Computed values

niobium impurity at the CSL Σ7 (21-30)[0001] symmetric tilt boundary in close-packed hexagonal ruthenium, solute replacing Ru at 2.7 Å from the GB plane, coverage of 1 atom per 0.61 nm²
functional: r2SCAN meta-GGA
remark: this method missed its lab check
segregation energy relative to a substitutional site in bulk Ru (negative = favorable segregation): -0.64 eV

molybdenum at the coincidence-lattice interface of ruthenium (0001) with the nitrogen-terminated (111) face of TiN, most open Ru site substituted (one solute per 1.01 nm²), 16:13 commensurate cells, misorientation 13.9°, TiN strains 0.3% and 0.3%
functional: r2SCAN meta-GGA
remark: not checked against measurements; an idealized interface, with no sites tried inside the TiN
segregation energy relative to a substitutional site in bulk Ru (negative = favorable segregation): -0.13 eV